Computed values

Q: What does GGA-PBEsol give for GaSnAgF6 (P312) (-1% (11-20) biaxial strain)?
A: The volume is 15.0 Å³/atom.